* α-cristobalite SiO2(101) slab bearing 4.9 single silanols (≡Si-OH) per square nanometer of surface, band of the symmetric C-H stretch of CH2 bonded to two C (mixed with the C-H stretch of CH bonded to two C and Ir; the higher in wavenumber of 2 such; 2 modes per cell) at the reacting site after the step O-H* + Ir(EtCp)(cod) → O-Ir(cod)* + EtCpH (cod = 1,5-cyclooctadiene), 1.6 nm² supercell: PBEsol (remark: not checked against measurements; another conformer than in r2SCAN+rVV10; the product may have lower forms; rough, from few k-points) infrared intensity (per cell, summed over both in-plane directions) 12 km/mol